Formula, Space group, System, Theory, Remark, Result
vacant O site in low-density amorphous InGaZnO4 (mass density 5.53 g/cm³), -, "168-atom model no. 2, EF = E_CBM, chemical potential from ½O2", HSE06 (relaxed in HSE06), a learned potential made the glass; not checked against measurements, formation energy at the most stable site (charge +2) 2.67 eV; formation energy at the most stable site (charge 0) 2.74 eV
amorphous In-Ga-Zn oxide (In:Ga:Zn = 1:2:1), -, "Zn atom (with a share of the trapped electrons; neighbours O at 2.00, 2.02 and 2.14 Å; nearest metal Ga at 2.45 Å; 2.73 Å from the defect) at interstitial H (charge -1; as a hydroxyl; nearest metals Ga at 2.5 Å, Ga at 2.6 Å, Ga at 2.6 Å, Ga at 2.6 Å and In at 2.6 Å)", LAK on r²SCAN geometries, "such values missed their lab check; a learned potential made the glass; metals trap two of the electrons, and in HSE06 such forms are almost never as stable as charge +1", quadrupole coupling C_Q of ⁶⁷Zn -26.7 MHz; field-gradient asymmetry η 0.81
amorphous oxide of In and Zn in the atomic ratio 1:1, -, "Zn atom (bonded to 4 O; 3.87 Å from the defect) at interstitial H (charge +1; as a hydroxyl; nearest metals Zn at 2.4 Å, In at 2.5 Å, Zn at 2.6 Å, In at 2.7 Å and Zn at 2.7 Å)", LAK on r²SCAN geometries, such values missed their lab check; a learned potential made the glass; includes a lasting rearrangement of the glass, quadrupole coupling C_Q of ⁶⁷Zn -13.4 MHz
Nb3P, No. 86, -, rev-vdW-DF2, not checked against measurements, harmonic free energy of formation at 200 °C (from solid Nb and black phosphorus) -0.635 eV/atom; harmonic free energy of formation at 300 °C (from solid Nb and black phosphorus) -0.630 eV/atom; harmonic free energy of formation at 400 °C (from solid Nb and black phosphorus) -0.625 eV/atom
aqueous cleavage of the Si-O bond of Si(OH)2-O in the ring Si(OH)2O(Si(OH)2O)3 (a cluster model of SiO2) by water (helped by H3PO4), -, "3 extra explicit H2O, [etchant] = 1 M, associative alternative to the lowest pathway found", PBE0-D3(BJ)/SMD//B3LYP-D4, this method missed its lab check, Gibbs energy barrier at 25 °C (largest rise from the reactants or any minimum reached first) 97.2 kJ/mol
α-cristobalite SiO2(101) with a single-silanol density of 4.9 nm⁻², -, "gain peak (mostly the O-H stretch of OH bonded to Hf) in the infrared difference spectrum (after less before, reacting groups only, field normal to the surface, 20 cm-1 line width) of the step Hf-O-H* + SiH3(NiPr2) → Hf-O-SiH3* + HNiPr2 (earlier: HfCl4 binds at O-H and loses Cl as HCl, then H2O replaces the grafted group's Cl with OH, releasing HCl (three times)), cell covering 1.6 square nanometres", r²SCAN+rVV10, such values missed their lab check in r2SCAN+rVV10; the product may have lower forms, harmonic wavenumber 3820 cm-1
reaction MoCp(CO)2(NO)* → Mo(cyclo[CCHCHCHCH])(CO)2(NO)* + H* on Mo(110) precovered with 11.4 H per nm², -, 1.75 nm² of surface per periodic cell, harmonic transition-state theory on RPBE//rev-vdW-DF2, "the barrier may be too high, as the path starts above the reactants' lowest state; may be too fast, as any rise to the separated fragments isn't counted", "log10 of the reaction probability per collision from the gas (300 °C, if the layer doesn't block it) -0.9"
amorphous indium gallium zinc oxide with an atomic ratio of In:Ga:Zn = 2:1:1, -, "O atom (bonded to 4 In; 3.97 Å from the defect) at interstitial H (charge -1; as a hydroxyl; nearest metals Ga at 2.4 Å, In at 2.7 Å, In at 2.9 Å, Zn at 2.9 Å and In at 3.1 Å)", r²SCAN, "such values missed their lab check; a learned potential made the glass; the structure isn't a minimum in HSE06; it may ionize in a larger cell; metals trap two of the electrons, and in HSE06 such forms are almost never as stable as charge +1; includes a lasting rearrangement of the glass", quadrupole coupling C_Q of ¹⁷O 2.30 MHz; field-gradient asymmetry η 0.73
alpha-GeSe, Pnma, interstitial O, r²SCAN+rVV10 with HSE06 band edges, a lower state may be missing, transition level above valence band (0/-2) 0.97 eV; transition level below conduction band (0/-2) 0.39 eV
adsorbate-free Rh(111), -, "O atom (in C8H10O2Ru; bonded to C; one of 2 alike) of the adsorbed product of the step Ru(dmbd)(CO)3 → Ru(dmbd)(CO)2* + CO* (dmbd = 2,3-dimethylbutadiene), at a coverage of 1.01/nm²", r²SCAN on r²SCAN+rVV10 geometries, the product may have lower forms, "Bader charge of O (ground state) -1.16 e; Bader charge of O (with the core hole, counting its charge) -0.75 e; adsorbate's gain of Bader electrons with the core hole (which overstates the charge transfer) 0.83; range of the initial-state O 1s shifts over the like atoms (highest less lowest) 0.20 eV"
amorphous In-Ga-Zn oxide (In:Ga:Zn = 5:1:6), -, "O atom (bonded to 2 In and 2 Zn at 1.92 to 2.33 Å), defect-free, quenched sample 2", r²SCAN, such values missed their lab check; a learned potential made the glass, quadrupole coupling C_Q of ¹⁷O 0.36 MHz; field-gradient asymmetry η 0.52
clean ruthenium (0001) surface, -, "reaction HfI4 → HfI3* + I* at a full inhibitor layer of ethanol (bound by EtOH → C2H5O* + ½ H2; 5.7 per nm²), cell footprint 1.57 nm²", r²SCAN+rVV10, "not checked against measurements; from a constrained structure, not a true saddle; includes a rearrangement of the surface; other bonds change too; the inhibitors move aside, over an unknown barrier; the top may be a constrained point on the way into the layer", "transition-state energy (relative to the separated reactants) 0.47 eV; shift of the transition-state energy by the inhibitor (inhibited less uninhibited surface, each at its best site) 6.05 eV"
hexagonal lanthanum sesquioxide, No. 164, "oxygen divacancy, charge -2, spin 1, on the O site with 6 La at a mean 2.73 Å and the O site with 4 La at a mean 2.39 Å, about Cs symmetry, nucleus: La with 6 O at 2.38 to 2.85 Å, 3.69 Å from the atom with the most spin", DD-PBE0 on HSE06 geometries, "hardly checked against measurements for such a metal; the orbital term is left out, and may be large; the isotropic part lacks core polarization", isotropic ¹³⁹La hyperfine coupling a -37.5 MHz; axial ¹³⁹La hyperfine coupling b (A∥ = a + 2b) 3.82 MHz
dissociative electron attachment to gas-phase PtF producing Pt⁻ and F, -, -, B2GP-PLYP-D3(BJ)//ωB97X-D3(BJ), not checked against measurements, thermochemical threshold energy at 0 K 1.45 eV
a free-standing (100) film of 6 cation layers cut from monoclinic (P21/c) ZrO2, -, bare, one-shot HSE06 on r²SCAN+rVV10 orbitals and geometries, not checked against measurements; the k-mesh can miss a band edge, ionisation energy (mean of both faces) 8.26 eV; electron affinity (mean of both faces) 3.16 eV; calculated band gap (counting any surface states) 5.10 eV
the gas-phase dissociative ionization e⁻ + NbF5(AsH3) → NbF5⁺ + AsH3 + 2 e⁻, -, -, B2GP-PLYP-D3(BJ)//ωB97X-D3(BJ), not checked against measurements, thermochemical threshold energy at 0 K 13.72 eV